Computed values

RPBE run on missing O atom near the interface of a SiO2 film on Si(001), 0.1 Å into the Si from interface 1, total charge 0, reaction: Si-Si + HF → Si-F + H-Si (remark: one path at one site in one model; not checked against measurements) finished: energy change from the isolated neutral site and gaseous HF to the initial state = -0.11 eV, TS energy referenced to the separated reactants, neutral site and gas-phase HF = 1.56 eV, final-state energy relative to the isolated neutral site and gas-phase HF = -0.13 eV